DFT results

[HSE06] (001)-oriented CsHg2GaSe4 surface (I222, orthorhombic), thickness t = 13.7 Å: surface formation energy = 0.1 J/m^2
[HSE06] InAl5Sb6 (Cm, monoclinic), S at the Sb position (site 6 of 6), 1 in every 18 substituted: calculated largest energy gap near the Fermi level = 0.934 eV, calculated energy gap between occupied and unoccupied states = 0.000 eV